We ran optB86b-vdW on a monolayer of MgCl2 stacked on an identically oriented SnS2 monolayer in the AbC AbC arrangement (sites labeled bottom to top, uppercase for anions and lowercase for cations, strained to the same lattice parameter) (remark: not checked against measurements) and found that its valence band maximum relative to the vacuum above is -6.755 eV and its conduction band minimum relative to the vacuum above is -5.245 eV.
We ran rev-vdW-DF2 with spin-orbit coupling on a parallel heterobilayer of MgCl2 on PtS2 with AbC BcA stacking (sites labeled bottom to top, uppercase for anions and lowercase for cations, strained to the same lattice parameter) (remark: not checked against measurements) and found that its valence band maximum relative to the vacuum above (at 0.30 of the way from Γ to K) is -6.326 eV, its share of the valence band maximum on layer 1 from the bottom is 97 %, its share of the valence band maximum on layer 2 from the bottom is 3 %, its conduction band minimum relative to the vacuum above (at 0.46 of the way from Γ to M) is -4.671 eV, its share of the conduction band minimum on layer 1 from the bottom is 99 % and its share of the conduction band minimum on layer 2 from the bottom is 1 %.
When a bilayer of BiTeI (I-Bi-Te from the bottom) on BiTeI (Te-Bi-I from the bottom) in AbC AcB stacking (stacking sequence read from the bottom up, capital letters denote anions) is calculated with HSE06 on r2SCAN+rVV10 geometries (remark: not checked against measurements), the valence band maximum relative to the vacuum above (at 0.24 of the way from Γ to K) is -5.936 eV, the share of the valence band maximum on layer 1 from the bottom is 50 %, the share of the valence band maximum on layer 2 from the bottom is 50 %, the conduction band minimum relative to the vacuum above (at Γ) is -3.958 eV, the share of the conduction band minimum on layer 1 from the bottom is 50 % and the share of the conduction band minimum on layer 2 from the bottom is 50 %.
When a stack of two WSSe monolayers with opposing dipoles (Se-W-S/S-W-Se) in the AbA BcB arrangement (-4% equibiaxial strain, bottom-up stacking notation, uppercase anions) is calculated with LDA (remark: not checked against measurements), the valence band maximum relative to the vacuum above is -5.038 eV and the conduction band minimum relative to the vacuum above is -3.855 eV.
We ran rev-vdW-DF2 with spin-orbit coupling on an antiparallel bilayer of GaSe-type InS on ZrSe2 in AbC AccA stacking (sites lettered from the bottom, anions in capitals, strained to a common lattice) (remark: not checked against measurements) and found that its valence band maximum relative to the vacuum above (at Γ) is -5.754 eV, its share of the valence band maximum on layer 1 from the bottom is 100 %, its share of the valence band maximum on layer 2 from the bottom is 0.00 %, its conduction band minimum relative to the vacuum above (at M) is -5.340 eV, its share of the conduction band minimum on layer 1 from the bottom is 99 % and its share of the conduction band minimum on layer 2 from the bottom is 1 %.
When parallel-stacked bilayer CdBr2 (AbC AbC) (stacking sequence read from the bottom up, capital letters denote anions) is calculated with HSE06 on r2SCAN+rVV10 geometries (remark: not checked against measurements), the valence band maximum relative to the vacuum above (at Γ) is -7.985 eV, the share of the valence band maximum on layer 1 from the bottom is 50 %, the share of the valence band maximum on layer 2 from the bottom is 50 %, the conduction band minimum relative to the vacuum above (at Γ) is -3.679 eV, the share of the conduction band minimum on layer 1 from the bottom is 50 % and the share of the conduction band minimum on layer 2 from the bottom is 50 %.
We ran LDA on the AbbA BccB stacking configuration of a parallel GaSe bilayer (vertical pressure P_z = 1 GPa, site labels in bottom-up order, uppercase anions) (remark: not checked against measurements) and found that its valence band maximum relative to the vacuum above is -5.541 eV and its conduction band minimum relative to the vacuum above is -4.049 eV.
We ran rev-vdW-DF2 on a bilayer of GaSe-type GaInS2 (S-Ga-In-S from the bottom) on ZrS2 in AbC BaaB stacking (sites labeled bottom to top, uppercase for anions and lowercase for cations, strained to the same lattice parameter) (remark: not checked against measurements) and found that its valence band maximum relative to the vacuum above is -6.704 eV and its conduction band minimum relative to the vacuum above is -5.856 eV.
When a bilayer of HfSSe (S-Hf-Se from the bottom) on ZrS2 in AbC BcA stacking (sites lettered from the bottom, anions in capitals, strained to a common lattice) is calculated with HSE06 on r2SCAN+rVV10 geometries (remark: not checked against measurements), the valence band maximum relative to the vacuum above (at Γ) is -6.361 eV, the share of the valence band maximum on layer 1 from the bottom is 0.00 %, the share of the valence band maximum on layer 2 from the bottom is 100 %, the conduction band minimum relative to the vacuum above (at M) is -5.176 eV, the share of the conduction band minimum on layer 1 from the bottom is 83 % and the share of the conduction band minimum on layer 2 from the bottom is 17 %.
We ran r²SCAN on monolayer NbOClBr in the NbOI2 structure, Cl on the upper side and Br on the lower side (energy-minimized from a polar starting model) (remark: not checked against measurements) and found that its valence band maximum relative to the vacuum above is -6.327 eV and its conduction band minimum relative to the vacuum above is -5.213 eV.
When a bilayer of GaSe-type GaInS2 (S-Ga-In-S from the bottom) in AbbA CbbC stacking (sites lettered from the bottom, anions in capitals) is calculated with HSE06 on r2SCAN+rVV10 geometries (remark: not checked against measurements), the valence band maximum relative to the vacuum above (at 0.21 of the way from Γ to K) is -6.976 eV, the share of the valence band maximum on layer 1 from the bottom is 23 %, the share of the valence band maximum on layer 2 from the bottom is 77 %, the conduction band minimum relative to the vacuum above (at Γ) is -4.662 eV, the share of the conduction band minimum on layer 1 from the bottom is 86 % and the share of the conduction band minimum on layer 2 from the bottom is 14 %.
When a BP/WSSe bilayer with BP on top and WSSe ordered S-W-Se from the bottom, in AbA Ca stacking (sites labeled bottom to top, uppercase for anions and lowercase for cations, strained to the same lattice parameter) is calculated with LDA (remark: not checked against measurements), the valence band maximum relative to the vacuum above is -5.117 eV and the conduction band minimum relative to the vacuum above is -4.502 eV.
We ran HSE06 on r2SCAN+rVV10 geometries on a CuInP2S6-type monolayer of CuAlP2Se6 (relaxed from a polar start, dipole pointing up) (remark: not checked against measurements; another form is lower than the polar one) and found that its valence band maximum relative to the vacuum above (at K) is -5.932 eV and its conduction band minimum relative to the vacuum above (at Γ) is -3.523 eV.
When a parallel bilayer of CdI2-type ZnCl2 on PtS2, strained to a common lattice, AbC AbC stacked (sites labeled bottom to top, uppercase for anions and lowercase for cations, strained to the same lattice parameter) is calculated with rev-vdW-DF2 (remark: not checked against measurements), the valence band maximum relative to the vacuum above is -6.318 eV and the conduction band minimum relative to the vacuum above is -4.588 eV.
We ran r2SCAN+rVV10 on a GaInSSe2 monolayer of the α-In2Se3 structure type, stacked Se-Ga-S-In-Se upward from the bottom (reversed form (fourfold metal above) on the polar form's lattice, polar form being the one with its fourfold metal below) (remark: not checked against measurements) and found that its valence band maximum relative to the vacuum above (at 0.33 of the way from Γ to M) is -5.636 eV and its conduction band minimum relative to the vacuum above (at Γ) is -3.769 eV.
When a parallel bilayer of MgBr2 in AbC BcA stacking (sites lettered from the bottom, anions in capitals) is calculated with optB86b-vdW (remark: not checked against measurements), the valence band maximum relative to the vacuum above is -7.441 eV and the conduction band minimum relative to the vacuum above is -2.831 eV.